Calculated properties

Task: estimate the r²SCAN result for Au2ScRuO6 (Pn-3).
Answer: net magnetic moment 0.2 μB/atom

Q: What does r2SCAN+U give for monoclinic Cs$_{2}$RbFeBr$_{5}$F (#8)?
A: The net magnetic moment is 0.0 μB/atom.

Task: estimate the r²SCAN result for Cr3Ga (P4/mmm).
Answer: net magnetic moment 0.7 μB/atom

Task: estimate the r²SCAN result for rhombohedral Eu$_{3}$Cu$_{2}$Se$_{4}$ (#166) (remark: the magnetic order is undecided).
Answer: net magnetic moment 2.3 μB/atom

Q: What does r²SCAN give for Mn3FeGe3 (P-31m) (remark: the magnetic order is undecided)?
A: The net magnetic moment is 1.7 μB/atom.

Q: What does r²SCAN give for rhombohedral Ba$_{7}$Gd$_{6}$NiTe$_{12}$ (#148)?
A: The net magnetic moment is 0.0 μB/atom.

Task: estimate the r2SCAN+rVV10 result for MoMn3AlAs4 (Cm) (remark: the magnetic order is undecided).
Answer: net magnetic moment 1.1 μB/atom

Task: estimate the r2SCAN+rVV10 result for BiGa2O5 (Pc).
Answer: net magnetic moment 0.0 μB/atom

Task: estimate the r2SCAN+U+rVV10 result for CoSbPO6 (P312).
Answer: net magnetic moment 0.0 μB/atom

Task: estimate the r2SCAN+rVV10 result for monoclinic Mn$_{3}$Al$_{2}$SiO$_{10}$(OH)$_{2}$ (#6).
Answer: net magnetic moment 0.0 μB/atom

Q: What does r²SCAN give for Zn2N (P-3m1)?
A: The net magnetic moment is 0.0 μB/atom.

Task: estimate the r²SCAN result for cubic Cs$_{4}$WS$_{5}$ (#198).
Answer: net magnetic moment 0.0 μB/atom